DFT results

PBEsol gives mixed P/CN-terminated Si(111) (P:CN = 2:1) a grafting energy of 0.0413 eV per site.

HSE06+D3 predicts that Cu2Tl2GeS4 (Ccce, no. 68) has a net magnetic moment of 0.00 μB per atom.

r2SCAN predicts that PdLaSb (P63mc, no. 186) has a formation energy of -1.27 eV per atom.

PBE predicts that the (101) surface of Zr2PdH2 (I4/mmm) has a work function of 3.96 eV.